Computed values

baddeleyite-type HfO2, substitutional carbon on the oxygen site next to substitutional lanthanum on the hafnium site (C_{O}–La_{Hf}), charge +2, spin 1/2, on the O site with 3 Hf at a mean 2.08 Å, about C1 symmetry, nucleus: O with 1 C at 1.40 Å and 3 Hf at 2.22 to 2.39 Å, 1.4 Å from the atom with the most spin / r²SCAN on HSE06 geometries (remark: in a test radical the isotropic part was over 25% off the all-electron value) / ¹⁷O isotropic hyperfine coupling constant: -27.5 MHz / anisotropic ¹⁷O hyperfine coupling constant b (A∥ = a + 2b): -17.6 MHz
corundum (Al2O3), substitutional carbon on the oxygen site next to substitutional carbon on the oxygen site (C_{O}–C_{O}), charge +1, spin 1/2, about C1 symmetry, nucleus: O with 4 Al at 1.84 to 1.98 Å, 3.74 Å from the atom with the most spin / DD-PBE0 on HSE06 geometries / ¹⁷O isotropic hyperfine coupling constant: -16.8 MHz / anisotropic ¹⁷O hyperfine coupling constant b (A∥ = a + 2b): -3.18 MHz / ¹⁷O quadrupole coupling constant: 2.64 MHz / Voronoi atomic spin population ρ: 0.020 electrons